DFT results

crystal & space group & system & functional & result \\
\hline
Ti$_{4}$NiGaN$_{2}$ & P-6m2, hexagonal & -1% uniaxial strain along [1-100] & r2SCAN meta-GGA & volume 12.3 Å³/atom \\
Sn$_{2}$Cd$_{3}$STe$_{4}$ & C2/m, monoclinic & - & r2SCAN meta-GGA & mean distance from the Cd site to its 6 nearest neighbours 3.023 Å \\